* ruthenium metal (Fm-3m, no. 225), under [210] uniaxial tensile stress: DFT-r2SCAN true tensile stress at 1% strain 4.19 GPa, true tensile stress at 2.5% strain 9.99 GPa, true tensile stress at 5% strain 19.1 GPa